PBEsol run on NiAu2Si (I4/mmm) (remark: doubtful: the cell is unstable against strain in DFT) finished: second-order elastic constant C11 = 59.66 GPa, second-order elastic constant C12 = 302.5 GPa, second-order elastic constant C13 = 155.4 GPa, second-order elastic constant C33 = 174.9 GPa, second-order elastic constant C44 = 25.06 GPa
PBEsol run on RbKAgRhH6 (P3m1) finished: second-order elastic constant C11 = 32.58 GPa, second-order elastic constant C12 = 13.61 GPa, second-order elastic constant C13 = 1.15 GPa, second-order elastic constant C33 = 138.3 GPa, second-order elastic constant C44 = -2.34 GPa
SevenNet-0 (machine-learned potential) run on ZrTaRh2 (P4/mmm) (remark: doubtful: it relaxed to a cell whose proportions differ from the given one's by over 8%) finished: second-order elastic constant C11 = 131.4 GPa, second-order elastic constant C12 = 156.7 GPa, second-order elastic constant C13 = 130.5 GPa, second-order elastic constant C33 = 147.6 GPa, second-order elastic constant C44 = 18.45 GPa
PBEsol run on NaCaP (P4/nmm) (remark: doubtful: the cell is unstable against strain in DFT) finished: second-order elastic constant C11 = 50.91 GPa, second-order elastic constant C12 = -0.46 GPa, second-order elastic constant C13 = 23.70 GPa, second-order elastic constant C33 = 40.61 GPa, second-order elastic constant C44 = -9.57 GPa